{"compound": "ZrNb", "space_group": "Pmm2", "method": "HISS", "density of states N(E) averaged over approximately E_F ± 0.2 eV [states/eV per atom]": 1.105}
{"compound": "Ta5Te2", "space_group": "I4/mmm, No. 139", "method": "r2SCAN+D3(BJ)", "density of states N(E) averaged over approximately E_F ± 0.2 eV [states/eV per atom]": 0.617}